BiCuSe3 (bismuth copper selenide) (C2/m) | r²SCAN+rVV10 | centroid of the occupied Se 4p PDOS (E_F = 0): -3.37 eV
Y4C2Sb (Cmcm) | r²SCAN | centroid of the occupied Sb 5p PDOS (E_F = 0): -2.75 eV
ZnGe2As3 (Cc) | r²SCAN | centroid of the occupied As 4s PDOS (E_F = 0): -11.85 eV | per-atom electron population of the occupied As(4p) states: 3.7 | centroid of the occupied As 4p PDOS (E_F = 0): -4.05 eV
KCeCuCl6 (potassium cerium copper chloride) (C2/c) | r²SCAN+rVV10 | centroid of the occupied Cu 3d PDOS (E_F = 0): -2.31 eV | per-atom electron population of the occupied Cl(3p) states: 5.5 | centroid of the occupied Cl 3p PDOS (E_F = 0): -3.19 eV
La4Bi2SbSe (P2/m) | r²SCAN+rVV10 | centroid of the occupied Bi 6p PDOS (E_F = 0): -2.17 eV | per-atom electron population of the occupied Sb(5s) states: 1.5 | centroid of the occupied Sb 5s PDOS (E_F = 0): -9.19 eV | per-atom electron population of the occupied Sb(5p) states: 3.7 | centroid of the occupied Sb 5p PDOS (E_F = 0): -2.41 eV | per-atom electron population of the occupied Se(4p) states: 4.6
SrCuSn2Se4 (Cmcm) | r²SCAN+rVV10 | centroid of the occupied Se 4p PDOS (E_F = 0): -3.03 eV
ordered W0.25Mo0.75Te0.5Se0.5S (P3m1) | r²SCAN+rVV10 | centroid of the occupied Te 5p PDOS (E_F = 0): -3.60 eV | per-atom electron population of the occupied Se(4p) states: 4.2 | centroid of the occupied Se 4p PDOS (E_F = 0): -3.92 eV | per-atom electron population of the occupied S(3p) states: 4.3 | centroid of the occupied S 3p PDOS (E_F = 0): -4.71 eV
Y2CBi (P6_3/mmc) | r²SCAN | centroid of the occupied Bi 6p PDOS (E_F = 0): -2.64 eV
Sr3In2Bi3 (Cmcm) | r²SCAN+rVV10 | centroid of the occupied Bi 6p PDOS (E_F = 0): -2.39 eV
K8AlSb4 (potassium aluminum antimonide) (Fd-3m) | r²SCAN+rVV10 | centroid of the occupied Sb 5p PDOS (E_F = 0): -0.77 eV
Hf4C2BiAs (P-6m2) | r²SCAN | centroid of the occupied Bi 6p PDOS (E_F = 0): -3.74 eV | per-atom electron population of the occupied As(4s) states: 1.5 | centroid of the occupied As 4s PDOS (E_F = 0): -11.17 eV | per-atom electron population of the occupied As(4p) states: 3.8 | centroid of the occupied As 4p PDOS (E_F = 0): -3.09 eV
Ca2LaBi5 intermetallic (I4/mmm) | r²SCAN+rVV10 | centroid of the occupied Bi 6p PDOS (E_F = 0): -2.38 eV
AuIn2S (R-3m) | r²SCAN | centroid of the occupied S 3p PDOS (E_F = 0): -3.87 eV
La6Sb3AsSe2 (C2/m) | r²SCAN+rVV10 | centroid of the occupied Sb 5p PDOS (E_F = 0): -2.24 eV | per-atom electron population of the occupied As(4s) states: 1.5 | centroid of the occupied As 4s PDOS (E_F = 0): -10.49 eV | per-atom electron population of the occupied As(4p) states: 3.8 | centroid of the occupied As 4p PDOS (E_F = 0): -2.52 eV | per-atom electron population of the occupied Se(4p) states: 4.5
Y2Sc2CSb2 (I4/mmm) | r²SCAN | centroid of the occupied Sb 5s PDOS (E_F = 0): -10.16 eV | per-atom electron population of the occupied Sb(5p) states: 3.9 | centroid of the occupied Sb 5p PDOS (E_F = 0): -3.41 eV
Tl2MnSb2Se6 (C2/m) | r²SCAN+rVV10 | centroid of the occupied Sb 5s PDOS (E_F = 0): -8.64 eV | per-atom electron population of the occupied Sb(5p) states: 2.5 | per-atom electron population of the occupied Se(4p) states: 4.5 | centroid of the occupied Se 4p PDOS (E_F = 0): -2.84 eV
Rb3Pu3SnSe8 (rubidium plutonium tin selenide) (R-3m) | r²SCAN+rVV10 | centroid of the occupied Sn 5s PDOS (E_F = 0): -7.13 eV | per-atom electron population of the occupied Sn(5p) states: 1.9 | per-atom electron population of the occupied Se(4p) states: 4.6 | centroid of the occupied Se 4p PDOS (E_F = 0): -2.48 eV
Cu2SiTe4 (I-42m) | r²SCAN+rVV10 | centroid of the occupied Te 5p PDOS (E_F = 0): -2.85 eV
FrZnSbTe3 (Cmcm) | r²SCAN+rVV10 | centroid of the occupied Te 5s PDOS (E_F = 0): -10.88 eV | per-atom electron population of the occupied Te(5p) states: 4.7 | centroid of the occupied Te 5p PDOS (E_F = 0): -2.21 eV
LaAg8Se6 (R-3) | r²SCAN | centroid of the occupied Se 4p PDOS (E_F = 0): -2.20 eV
Zr2AsSe2 (R-3m) | r²SCAN+rVV10 | centroid of the occupied Se 4p PDOS (E_F = 0): -3.20 eV
Ag5UCl12 (silver uranium chloride) (P-1) | r²SCAN+rVV10 | centroid of the occupied Cl 3p PDOS (E_F = 0): -2.98 eV
Y5SnBi4 intermetallic (I4/m) | r²SCAN+rVV10 | centroid of the occupied Bi 6s PDOS (E_F = 0): -10.44 eV | per-atom electron population of the occupied Bi(6p) states: 3.8 | centroid of the occupied Bi 6p PDOS (E_F = 0): -1.90 eV
Tl3Cu2NiBr9 (thallium copper nickel bromide) (P-3m1) | r²SCAN+U+rVV10 | centroid of the occupied Ni 3d PDOS (E_F = 0): -3.66 eV | per-atom electron population of the occupied Br(4p) states: 5.4 | centroid of the occupied Br 4p PDOS (E_F = 0): -1.88 eV